## gaseous PtBr, name: platinum monobromide
r²SCAN-D4//ωB97X-D3(BJ) results
remark: not checked against measurements
adiabatic IE: 9.11 eV

## gaseous Si(O)HBr, name: bromohydridooxosilicon
B2GP-PLYP-D3(BJ)//ωB97X-D3(BJ) results
remark: the ion is at best metastable
adiabatic IE: 10.54 eV